First-principles data

SCAN+rVV10 predicts that a neutral K interstitial in KNa2BiBr6 in R3 (30-atom cell) has a computed widest DOS gap near the Fermi level EF of 2.132 eV and a computed E_gap (HOMO-LUMO) of 0.855 eV. r2SCAN gives a neutral Ba-on-Rb antisite in RbBaHgBi in F-43m (32-atom cell) an avg. 1NN radial relaxation around the defect (+ outward, − inward) of -0.064 Å and a largest displacement of a host atom of 0.096 Å. r2SCAN predicts that padmaite (BiPdSe) has a heat of formation of -0.41 eV atom⁻¹. PET-OMat-S (machine-learned potential) predicts that a neutral Hf vacancy defect in TaHfVC3 in P3m1 (24-atom cell, from the pure elements) has a formation energy of 6.01 eV. r2SCAN predicts that ordered Sc2CS0.5Te0.25Se0.25 in Imm2 has a mean interatomic distance between tellurium and its 6 nearest neighbouring atoms of 2.874 Å. SOGGA predicts that the neutral Y self-interstitial in Y8CGe3Te4 in R-3m (32-atom cell) (remark: doubtful: the moment doesn't fit the electron count, so bands are partly filled on this k-mesh) has a computed E_gap (HOMO-LUMO) of 0.000 eV. r2SCAN predicts that the (001) surface of IrCo6Ni5 in Immm (15.7 Å film) has a WF of 4.55 eV. HSE06 gives a neutral Ba vacancy defect (14-fold site) in Al5Ba3 in P6_3/mmc (32-atom cell) a mean density of states in a window of roughly ±0.4 eV centred on EF of 0.408 states/eV per atom. r2SCAN gives a substitutional Pt impurity at the Pd site (4-fold site) in RhPd3Y2Ge4 in C222 (1 in 9) a lattice parameter a of 5.778 Å, a b-axis length of 5.778 Å, a lattice parameter c of 10.79 Å, an average distance from the dopant site to its 4 nearest neighbors of 2.498 Å and a change in average atomic volume of -0.009 %. PBEsol predicts that a (001)-oriented ZnSb2 surface in P4_32_12 (10.5 Å film) has a surface energy of 0.33 J m⁻². r2SCAN+rVV10 gives Sc3ZnC in Cmcm a heat of formation of -0.49 eV atom⁻¹. TPSS predicts that YPdGa2Al4 in P4/mmm has a mean density of states in a window of roughly ±0.4 eV centred on EF of 0.219 states/eV per atom. r2SCAN predicts that In3Pt2RhLa3 in P31m has a lattice parameter a of 7.771 Å and a lattice parameter c of 4.099 Å. PBEsol gives Ti4Al3 in P63/m a heat of formation of -0.34 eV atom⁻¹. r2SCAN predicts that a substitutional Zn impurity at the Co site in HfCo2Si2 in I4/mmm (1 in 10) has a lattice parameter a of 3.712 Å, a lattice parameter c of 9.621 Å, an average distance from the dopant site to its 4 nearest neighbors of 2.331 Å and a change in average atomic volume of 1.474 %. GW (G0W0@r2SCAN) gives K2InBiBr6 in R3 a computed widest DOS gap near the Fermi level EF of 3.198 eV and a computed E_gap (HOMO-LUMO) of 3.198 eV. vdW-DF2 predicts that the neutral Li interstitial in ScY4P5 in I4/m (30-atom cell) has a mean density of states in a window of roughly ±0.4 eV centred on EF of 0.134 states/eV per atom. SCAN+rVV10 gives ordered Sr0.25Ca0.75HfSb2 in R-3m a mean density of states in a window of roughly ±0.4 eV centred on EF of 0.217 states/eV per atom. HSE06 predicts that a freestanding sheet of CdPb2O2Cl2 in C2/m (2 layers) has a computed band gap Eg of 3.65 eV. BEEF-vdW predicts that a substitutional Pb impurity at the In site (site 2 of 2) in In3AuPd12 in P4/mmm (1 in 6) has a ΔE_sub of 0.67 eV. r2SCAN+rVV10 predicts that a (001)-oriented Sn2Co4ScGe4 surface in I-42m (12.4 Å film) has a surface energy of 1.58 J m⁻². r2SCAN gives a neutral Zr vacancy defect (site 1 of 3) in Ga6Zr10C in P-31m (34-atom cell, from the pure elements) a formation energy of 3.01 eV. r2SCAN gives a substitutional Fe impurity at the Mn site in ZnMnIn2F6 in Fm-3m (1 in 4) a net μ_spin per cell of 19 μB and a maximum local spin moment of 4.424 μB. r2SCAN gives a substitutional Sr impurity at the La site in BiCoLa2Ca in P2/m (1 in 12) a ΔE_sub of 0.65 eV.